## intermetallic V₂MoRh [Fm3̄m, No. 225]
GGA-PBEsol results
energy of formation: -0.22 eV/atom

## Li8SF6 [R-3]
GGA-PBEsol results
mean electron mass: 0.67 m_e

## magnesium zinc oxide (Mg₂ZnO₃) [P6̄m2, No. 187], under biaxial strain of +2% in the (0001) plane
GGA-PBEsol results
energy relative to the unstrained cell: 6.064 meV/atom
mean in-plane stress, positive in tension: 4.362 GPa

## Cd₅MgSe₄Te₂ [P3m1, No. 156]
r²SCAN results
volume: 30.5 Å³/atom

## cesium rubidium cadmium arsenide (CsRbCd₂As₂) [P3̄m1, No. 164]
PET-OMat-S+D3(BJ) (machine-learned potential) results
energy of formation: -0.35 eV/atom

## Ti₂HfSiC₄ [P3m1, No. 156]
PET-OMat-S (machine-learned potential) results
volume: 13.2 Å³/atom

## Pb₃CdS₃Se [R3m, No. 160]
sX-LDA results
computed smallest direct gap: 1.553 eV

## magnesium molybdenum aluminum carbide (MgMo₄AlC₂) [P6̄m2, No. 187]
GGA-PBEsol results
lowest optical phonon at the zone centre (negative if imaginary): 72.78 cm⁻¹
resistivity from phonons at 300 K (in the basal plane): 14.33 μΩ cm
resistivity from phonons at 300 K (along c): 45.61 μΩ cm
electron-phonon coupling constant λ: 0.336
electrons' mean free path at 300 K: 6.727 nm